Crystal	Symmetry	Functional	Calculated energy gap [eV]
LaCuSi	P63/mmc, hexagonal	HSE	0.00
SrSe2Te	P-421m, tetragonal	r²SCAN	1.29